Calculated properties

Formula & Case & Functional & Remark & Intrinsic activation barrier (referenced to the adsorbed reactants) [eV] \\
\hline
α-cristobalite SiO$_{2}$(101) with 4.9 × 10¹⁴ NH$_{2}$ cm⁻² & etch step (*O)3SiF + HF(g) + H2O(g) → (*O)2SiF2 + *OH + H2O(g) (HF breaking the Si-O back bond, with H2O as the proton's relay), cell area 1.63 nm² & r2SCAN+rVV10 & this method missed its lab check on barriers; a proton is already shared or passed in the adsorbed state; other bonds change too; the surface is metastable, as it has a lower form & 1.36 \\